Computed values

1. In-Zn-O in the amorphous phase (In:Zn at. ratio 1:3), O atom (bonded to 3 In and 1 Zn; 3.24 Å from the defect) at an O vacancy (charge +2; the missing O was bonded to 1 In and 3 Zn; nearest metals Zn at 2.2 Å, Zn at 2.4 Å, Zn at 2.4 Å, In at 2.6 Å and Zn at 3.1 Å): HSE06 on r2SCAN geometries (remark: such values missed their lab check; a learned potential made the glass) ¹⁷O quadrupolar coupling constant C_Q -2.08 MHz
2. Ga-Zn-O in the amorphous phase (Ga:Zn at. ratio 1:1), O atom (bonded to 2 Ga and 2 Zn; 2.79 Å from the defect) at an O vacancy holding two H (charge 0; as two H on metals; the missing O was bonded to 2 Ga and 1 Zn; nearest metals Ga at 1.8 Å, Ga at 2.1 Å, Zn at 2.1 Å, Ga at 3.5 Å and Zn at 3.7 Å): HSE06 on r2SCAN geometries (remark: such values missed their lab check; a learned potential made the glass) ¹⁷O quadrupolar coupling constant C_Q -4.52 MHz
3. Ga-Zn-O in the amorphous phase (Ga:Zn at. ratio 1:2), O atom (bonded to 2 Ga and 2 Zn; 3.79 Å from the defect) at an O vacancy (charge 0; the missing O was bonded to 4 Zn; nearest metals Zn at 1.7 Å, Zn at 1.8 Å, Zn at 2.0 Å, Zn at 3.1 Å and Zn at 3.3 Å): r2SCAN (remark: such values missed their lab check; a learned potential made the glass) ¹⁷O quadrupolar coupling constant C_Q -3.30 MHz, EFG tensor asymmetry 0.34
4. In-Zn-O in the amorphous phase (In:Zn at. ratio 1:2), O atom (bonded to 1 In and 3 Zn; 3.63 Å from the defect) at an O vacancy (charge 0; the missing O was bonded to 1 In and 3 Zn; nearest metals Zn at 1.7 Å, Zn at 1.8 Å, In at 2.2 Å, Zn at 2.7 Å and In at 3.0 Å): HSE06 on r2SCAN geometries (remark: such values missed their lab check; a learned potential made the glass; it may ionize in a larger cell; includes a lasting rearrangement of the glass) ¹⁷O quadrupolar coupling constant C_Q 2.21 MHz
5. Ga-Zn-O in the amorphous phase (Ga:Zn at. ratio 2:1), O atom (bonded to 2 Ga and 1 Zn; 3.86 Å from the defect) at an O vacancy holding two H (charge +2; as one H on metal and a hydroxyl; the missing O was bonded to 2 Ga and 1 Zn; nearest metals Ga at 1.7 Å, Zn at 2.0 Å, Ga at 2.5 Å, Zn at 2.9 Å and Ga at 3.1 Å): LAK on r2SCAN geometries (remark: such values missed their lab check; a learned potential made the glass; includes a lasting rearrangement of the glass) ¹⁷O quadrupolar coupling constant C_Q 4.92 MHz
6. In-Ga-O in the amorphous phase (In:Ga at. ratio 1:5), O atom (bonded to 3 Ga; 3.60 Å from the defect) at interstitial H (charge +1; as a hydroxyl; nearest metals Ga at 2.3 Å, In at 2.6 Å, Ga at 2.7 Å, In at 2.9 Å and In at 2.9 Å): r2SCAN (remark: such values missed their lab check; a learned potential made the glass) ¹⁷O quadrupolar coupling constant C_Q 6.12 MHz, EFG tensor asymmetry 0.12
7. amorphous oxide with a metal composition of In:Ga:Zn = 1:4:1, O atom (bonded to 2 In, 1 Ga and 1 Zn at 1.83 to 2.28 Å), defect-free, quenched sample 7: r2SCAN with semicore states (remark: such values missed their lab check; a learned potential made the glass) ¹⁷O quadrupolar coupling constant C_Q -3.29 MHz
8. amorphous oxide with a metal composition of In:Ga:Zn = 2:1:1, O atom (of a hydroxyl; neighbours Zn at 2.07 Å (which has 4 O), Zn at 2.07 Å (4 O), In at 2.45 Å (4 O); H at 0.971 Å; 0.97 Å from the defect) at interstitial H (charge -1; as a hydroxyl; nearest metals Zn at 2.4 Å, Zn at 2.4 Å, Ga at 2.8 Å, In at 2.9 Å and Ga at 3.0 Å): r2SCAN (remark: such values missed their lab check; a learned potential made the glass; it may ionize in a larger cell; metals trap two of the electrons, and in HSE06 such forms are almost never as stable as charge +1) ¹⁷O quadrupolar coupling constant C_Q -5.97 MHz, EFG tensor asymmetry 0.85